{"compound": "(101) surface of α-cristobalite SiO2 with 4.9 Q³ silanols per nm²", "system": "reaction O-Ta(NMe2)4* + H2 → O-TaH(NMe2)3* + HNMe2 (co-reactant's ligand exchange; following O-H* + Ta(NMe2)5 → O-Ta(NMe2)4* + HNMe2; the grafted Ta is bonded to one O of the surface), cell area 1.63 nm²", "method": "transition-state theory on r2SCAN+rVV10", "remark": "this method missed its lab check on barriers", "base-10 logarithm of the forward reaction rate (s⁻¹ per vacant site) for the gaseous reactant at 1 Torr and 100 °C": -8.4, "base-10 logarithm of the forward reaction rate (s⁻¹ per vacant site) for the gaseous reactant at 1 Torr and 200 °C": -5.9, "base-10 logarithm of the forward reaction rate (s⁻¹ per vacant site) for the gaseous reactant at 1 Torr and 300 °C": -4.2, "base-10 logarithm of the forward reaction rate (s⁻¹ per vacant site) for the gaseous reactant at 1 Torr and 400 °C": -3.1}
{"compound": "bare Si(100)-p(2×2) with buckled dimers", "system": "reaction SiH2Cl2 → SiH2Cl* + Cl* (dissociative adsorption), cell area 1.18 nm²", "method": "transition-state theory on r2SCAN+rVV10", "remark": "this method missed its lab check on barriers; a barrierless path may exist", "base-10 logarithm of the forward reaction rate (s⁻¹ per vacant site) for the gaseous reactant at 1 Torr and 200 °C": 4.3, "base-10 logarithm of the forward reaction rate (s⁻¹ per vacant site) for the gaseous reactant at 1 Torr and 300 °C": 3.7, "base-10 logarithm of the forward reaction rate (s⁻¹ per vacant site) for the gaseous reactant at 1 Torr and 400 °C": 3.3, "log10(k_f/s⁻¹) at 100 °C starting from the adsorbed pre-reaction complex": 11.0, "log10(k_f/s⁻¹) at 200 °C starting from the adsorbed pre-reaction complex": 11.2, "log10(k_f/s⁻¹) at 300 °C starting from the adsorbed pre-reaction complex": 11.3}
{"compound": "(100)-oriented germanium (2×1 surface, 1 SH + 1 H on each dimer, all SH on one side of the dimer row)", "system": "etch step (*Ge)2(*GeH)Ge(SH) + HCl(g) → (*Ge)2(*GeH)GeCl + H2S(g) (HCl replacing SH), at the Ge that loses its 2.27 Å bond, starting from S at 2.27 Å and Ge at 2.45, 2.46, 2.51 Å, 1.28 nm² surface cell", "method": "transition-state theory on HSE06-D3(BJ)//r2SCAN+rVV10 with a ωB97M-V cluster correction", "remark": "r2SCAN+rVV10 missed its lab check on barriers", "base-10 logarithm of the reaction rate in s⁻¹ per unoccupied site, starting from the gaseous reactant at 1 Torr and 25 °C": -7.8, "base-10 logarithm of the reaction rate in s⁻¹ per unoccupied site, starting from the gaseous reactant at 1 Torr and 250 °C": -3.4, "base-10 logarithm of the reaction rate in s⁻¹ per unoccupied site, starting from the gaseous reactant at 1 Torr and 600 °C": -1.0, "log₁₀[k(25 °C)/s⁻¹] for reaction from the adsorbed complex": -2.8, "log₁₀[k(250 °C)/s⁻¹] for reaction from the adsorbed complex": 3.6, "log₁₀[k(600 °C)/s⁻¹] for reaction from the adsorbed complex": 7.0}
{"compound": "Cl/NH-terminated β-Si3N4(0001) (6.0 Cl/nm², 6.0 NH/nm²)", "system": "etch step (*N)SiCl3 + HCl(g) → *NH + SiCl4(g) (HCl breaking the last Si-N back bond; once the site has reacted with 2 HCl), cell area 1.50 nm²", "method": "transition-state theory on RPBE//r2SCAN+rVV10", "remark": "r2SCAN+rVV10 missed its lab check on barriers; includes the strain of a crowded layer", "base-10 logarithm of the reaction rate in s⁻¹ per unoccupied site, starting from the gaseous reactant at 1 Torr and 25 °C": -27.2, "base-10 logarithm of the reaction rate in s⁻¹ per unoccupied site, starting from the gaseous reactant at 1 Torr and 250 °C": -14.6, "base-10 logarithm of the reaction rate in s⁻¹ per unoccupied site, starting from the gaseous reactant at 1 Torr and 600 °C": -7.7}
{"compound": "amorphous InGaZnO4 with an areal OH density of 6.9 groups/nm²", "system": "reaction O-H* + Si2Cl6 → O-Si(SiCl3)Cl2* + HCl (first ligand exchange; SiCl3 = trichlorosilyl), 1.16 nm² supercell", "method": "transition-state theory on RPBE//r2SCAN+rVV10", "remark": "r2SCAN+rVV10 missed its lab check on barriers; a barrierless path may exist; a higher saddle may lie on the way; a lower path may exist; one patch of a glass that a learned potential made", "log₁₀ of the rate of crossing the barrier from the gas, per free site, in s⁻¹, at p = 1 Torr and T = 100 °C": -12.3, "log₁₀ of the rate of crossing the barrier from the gas, per free site, in s⁻¹, at p = 1 Torr and T = 200 °C": -9.9, "log₁₀ of the rate of crossing the barrier from the gas, per free site, in s⁻¹, at p = 1 Torr and T = 300 °C": -8.2, "log₁₀ of the rate of crossing the barrier from the gas, per free site, in s⁻¹, at p = 1 Torr and T = 400 °C": -7.1}
{"compound": "hydroxylated anatase TiO2(001) with 4.7 terminal OH/nm²", "system": "reaction O-H* + TiBr4 → O-TiBr3* + HBr (first ligand exchange), 1.28 nm² supercell", "method": "transition-state theory on ωB97M-V//r2SCAN+rVV10", "remark": "r2SCAN+rVV10 missed its lab check on barriers; a lower path may exist", "log₁₀ of the rate of crossing the barrier from the gas, per free site, in s⁻¹, at p = 1 Torr and T = 200 °C": 1.8, "log₁₀ of the rate of crossing the barrier from the gas, per free site, in s⁻¹, at p = 1 Torr and T = 300 °C": 1.5, "log₁₀ of the rate of crossing the barrier from the gas, per free site, in s⁻¹, at p = 1 Torr and T = 400 °C": 1.4}
{"compound": "ScF3(100) at its sixfold site", "system": "ligand transfer F* + HCl → Cl* + HF, which hands Cl to a top Sc atom (originally bonded to 6 F), 1.62 nm² cell", "method": "transition-state theory on HSE06-D3(BJ)//r2SCAN+rVV10", "remark": "r2SCAN+rVV10 missed its lab check on barriers; a barrierless path may exist; a higher saddle may lie on the way; a lower path may exist; the products lie above the transition state", "log10 of the rate per vacant site in s⁻¹ for barrier crossing from the gas phase, 1 Torr and 150 °C": 3.9, "log10 of the rate per vacant site in s⁻¹ for barrier crossing from the gas phase, 1 Torr and 250 °C": 3.5, "log10 of the rate per vacant site in s⁻¹ for barrier crossing from the gas phase, 1 Torr and 350 °C": 3.3}
{"compound": "fluorinated α-Al2O3(0001), with 10.2 F per nm²", "system": "ligand transfer F* + BCl3 → Cl* + BFCl2, which hands Cl to a top Al atom (originally bonded to 2 O and 2 F; already with 1 Cl in place of as many F), 1.37 nm² cell", "method": "transition-state theory on ωB97M-V//r2SCAN+rVV10", "remark": "r2SCAN+rVV10 missed its lab check on barriers; a lower path may exist; the saddle may be that of another motion; the starting surface has a lower form", "log10 of the rate per vacant site in s⁻¹ for barrier crossing from the gas phase, 1 Torr and 150 °C": -23.6, "log10 of the rate per vacant site in s⁻¹ for barrier crossing from the gas phase, 1 Torr and 250 °C": -19.0, "log10 of the rate per vacant site in s⁻¹ for barrier crossing from the gas phase, 1 Torr and 350 °C": -15.8, "log10 of the rate coefficient in s⁻¹ for crossing the activation barrier from the adsorbed state, 150 °C": -17.0, "log10 of the rate coefficient in s⁻¹ for crossing the activation barrier from the adsorbed state, 250 °C": -11.4, "log10 of the rate coefficient in s⁻¹ for crossing the activation barrier from the adsorbed state, 350 °C": -7.6}
{"compound": "uncovered 4H-SiC(11-20)", "system": "etch step CH2F2(g) → CH2 (on 1 Si) + 2 F (each on 1 Si) (CH2F2 breaking its C-F bond), 1.07 nm² supercell", "method": "transition-state theory on RPBE//r2SCAN+rVV10", "remark": "not checked against measurements; a lower path may exist; a spin crossing wasn't calculated; its electronic state is in doubt", "log10 of the rate per vacant site in s⁻¹ for barrier crossing from the gas phase, 1 Torr and 25 °C": -5.2, "log10 of the rate per vacant site in s⁻¹ for barrier crossing from the gas phase, 1 Torr and 250 °C": -2.0, "log10 of the rate per vacant site in s⁻¹ for barrier crossing from the gas phase, 1 Torr and 600 °C": 0.0}